Simulation summary

the study of adsorption in the RPA (on RPBE's orbitals and structures) gives a Pt3Ga2Si4(1 1 -1) slab (space group C2/m) an energy of on-top CO relative to the most favourable alternative site in the random-phase approximation of -0.11 eV.
the study of adsorption in the RPA (on RPBE's orbitals and structures) predicts that the (111) surface of Ru2ZrGa (space group P4/mmm) (sites: 2) has an energy of on-top CO relative to the most favourable alternative site in the random-phase approximation of -0.19 eV.
the study of adsorption in the RPA (on RPBE's orbitals and structures) gives a V4Pd2C3(0001) slab (space group P-3m1) an energy of on-top CO relative to the most favourable alternative site in the random-phase approximation of -0.08 eV.
the study of adsorption in the RPA (on RPBE's orbitals and structures) predicts that a Ru3B(0001) slab (space group P-3m1) (sites: 2) has an energy of on-top CO relative to the most favourable alternative site in the random-phase approximation of -0.56 eV.
the study of adsorption in the RPA (on RPBE's orbitals and structures) predicts that an Ir2TiAl(1 1 1) slab (space group P4/mmm) (sites: 2) has an energy of on-top CO relative to the most favourable alternative site in the random-phase approximation of -0.25 eV.
the study of adsorption in the RPA (on RPBE's orbitals and structures) gives a Pt2Cu3(0001) slab (space group R-3m) an energy of on-top CO relative to the most favourable alternative site in the random-phase approximation of 0.11 eV.
the study of adsorption in the RPA (on RPBE's orbitals and structures) gives the (001) surface of Ru4GaAl4Ge (space group Pmma) (sites: 2) an energy of on-top CO relative to the most favourable alternative site in the random-phase approximation of -0.02 eV.
the study of adsorption in the RPA (on RPBE's orbitals and structures) predicts that the (31-1) surface of Zr2W2C3 (space group C2/m) (sites: 2) has an energy of on-top CO relative to the most favourable alternative site in the random-phase approximation of 0.09 eV.
the study of adsorption in the RPA (on RPBE's orbitals and structures) gives a Ca2Pd5Ga4(0 0 1) slab (space group Fmmm) an energy of on-top CO relative to the most favourable alternative site in the random-phase approximation of -0.03 eV.
the study of adsorption in the RPA (on RPBE's orbitals and structures) gives a ScRu2Al2(0 0 1) slab (space group I4/mmm) (sites: 2) an energy of on-top CO relative to the most favourable alternative site in the random-phase approximation of -0.49 eV.
the study of adsorption in the RPA (on RPBE's orbitals and structures) gives a ScMg2Ir2(0 0 1) slab (space group I4/mmm) (sites: 2) an energy of on-top CO relative to the most favourable alternative site in the random-phase approximation of 0.05 eV.
the study of adsorption in the RPA (on RPBE's orbitals and structures) gives the (0001) surface of Ta4Au2C3 (space group P-3m1) (sites: 2) an energy of on-top CO relative to the most favourable alternative site in the random-phase approximation of -0.36 eV.
the study of adsorption in the RPA (on RPBE's orbitals and structures) gives a Rh3InAl2(0 0 1) slab (space group P4/mmm) (sites: 2) an energy of on-top CO relative to the most favourable alternative site in the random-phase approximation of -0.41 eV.
the study of adsorption in the RPA (on RPBE's orbitals and structures) predicts that a ThPd2Ge2(1 1 2) slab (space group I4/mmm) (sites: 2) has an energy of on-top CO relative to the most favourable alternative site in the random-phase approximation of -0.01 eV.
the study of adsorption in the RPA (on RPBE's orbitals and structures) predicts that the (0001) surface of RuPt3 (space group R-3m) (sites: 2) has an energy of on-top CO relative to the most favourable alternative site in the random-phase approximation of -0.11 eV.
the study of adsorption in the RPA (on RPBE's orbitals and structures) gives a Hf3BN2(1 0 1) slab (space group Immm) (sites: 2) an energy of on-top CO relative to the most favourable alternative site in the random-phase approximation of 0.14 eV.